Calculated properties

RPBE run on LaSm (space group R3̄m), +1.5% uniaxial strain along [1-100] finished: magnetic moment per atom = 3.44 Bohr magnetons per atom